Computed values

Task: estimate the rev-vdW-DF2 result for the transfer of one hydrogen atom from HCOOH* to the surface, leaving HCOO*, on Ru(0001) initially covered with 1.9 EtCp groups/nm² (cell cross-section 1.59 nm^2) (remark: this method missed its lab check on clean surfaces' barriers).
Answer: activation barrier from the adsorbed reactant 0.14 eV and reverse activation barrier from the separately adsorbed products 1.46 eV

Task: estimate the RPBE//rev-vdW-DF2 result for the dissociation of Si(CH3)2(OC(CH3)(CHC(CH3)(O)))* into Si(CH3)(OC(CH3)(CHC(CH3)(O)))* and CH3* on Ir(111).
Answer: activation barrier from the adsorbed reactant 0.49 eV

Task: estimate the RPBE//rev-vdW-DF2 result for the reaction SiClF2* → SiF2* + Cl* on Ni-terminated δ-Ni2Si(100) (axes b < a < c).
Answer: activation barrier from the adsorbed reactant 0.44 eV

Q: What does r2SCAN+rVV10//rev-vdW-DF2 give for the surface reaction CO2_ads → CO_ads + O_ads on Mo(110) with 10.7 × 10¹⁴ cm⁻² of preadsorbed O (cell cross-section 1.12 nm^2) (remark: the same calculation in rev-vdW-DF2 missed its lab check on clean surfaces' barriers; the layer has a lower arrangement that the search missed)?
A: The activation barrier from the adsorbed reactant is 0.27 eV, the reverse activation barrier from the separately adsorbed products is 2.15 eV and the energy of the transition state less that on the clean surface, both relative to the gas is 1.18 eV.

Q: What does r2SCAN+rVV10//rev-vdW-DF2 give for the reaction Rh(acac)* → Rh(CH3C(O)CHC(CH2)O)* + H* on Rh(111) (acac: acetylacetonate) (remark: the same calculation in rev-vdW-DF2 missed its lab check; the slab's lower magnetic state isn't used)?
A: The activation barrier from the adsorbed reactant is 0.29 eV.

Q: What does RPBE//rev-vdW-DF2 give for *Mo(NH3)Cl3 → *Mo(HCl)(NH2)Cl2 on β-Mo2N(001) (Mo/N termination) (remark: the surface itself rearranges; the barrier may be far too high, as the path may not begin at the reactant's lowest pose; only an estimate, as no saddle converged)?
A: The activation barrier from the adsorbed reactant is 1.59 eV.

Q: What does rev-vdW-DF2 give for the elementary step CH2NH2* → CHNH2* + H* on the Si-terminated (011) surface of MnP-type RhSi (axes b < a < c) (remark: this method missed its lab check)?
A: The activation barrier from the adsorbed reactant is 0.81 eV.

Q: What does RPBE//rev-vdW-DF2 give for AlH(N(CH3)2)* → Al(N(CH3)2)* + H* on the Al/Rh-terminated RhAl(110) surface?
A: The activation barrier from the adsorbed reactant is 0.03 eV.